DFT results

[ωB97X-D3(BJ)] gaseous NiHI⁺, doublet, rearranged, cation of: hydridoiodonickel: Hirshfeld charge on the Ni atom = 0.55 e, Hirshfeld charge on the H atom = 0.12 e, Hirshfeld charge on the I atom = 0.33 e, Hirshfeld spin population on the Ni atom = 1.00, Hirshfeld spin population on the H atom = 0.00, Hirshfeld spin population on the I atom = 0.00